compound & case & method & remark & Arrhenius activation energy of the reaction from the adsorbed state (250 °C) [eV] & log10 of the prefactor of the reaction from the adsorbed state in s⁻¹ (250 °C) & log10 of the rate constant of the reaction from the adsorbed state in s⁻¹ (250 °C) & log10 of the reverse rate constant in s⁻¹ (250 °C) & log10 of the forward rate per site in s⁻¹, ignoring the reverse reaction (250 °C) \\
\hline
SiOCH, modeled as methylated amorphous SiO$_{2}$ with 2.8 Si-CH$_{3}$ and 1.4 OH per nm² & reaction O-H* + butanal → O-(butanal·H)*, 10 Pa gas pressure, 1.45 nm² cell & transition-state theory on r2SCAN+rVV10 & this method missed its lab check on sticking probabilities; one patch of a glass that a learned potential made; the slab may have a lower form & 1.70 & 12.2 & -4.2 & -2.3 & -10.1 \\